Simulation summary

MgYPt₂ (Fm3̄m, #225) by HISS => density of states within about 0.2 eV of the Fermi level 0.409 states/eV per atom, mean Fermi velocity 9.540 10⁵ m/s
ZrPdGeSi (Pmn2₁, #31), lattice fixed to that of ZrNiGeSi by SG4 => density of states within about 0.2 eV of the Fermi level 0.256 states/eV per atom